According to GGA-PBEsol, MnPd4CuGa2 (space group P4/mmm) (at 1.5 GPa) has a volume of 13.7 Å3/atom.
At the r2SCAN meta-GGA level, tetragonal Cr1 Ta2 (space group I4/mmm) shows a volume of 15.8 Å3/atom.
At the r2SCAN+rVV10 level, Ca2MnSbO6 (space group C2/m) (remark: not the ground state) shows a volume of 11.7 Å3/atom.
At the MACE-MPA-0 (machine-learned potential) level, monoclinic Al4 Cu1 Ir3 (space group P2/m) shows a volume of 13.8 Å3/atom.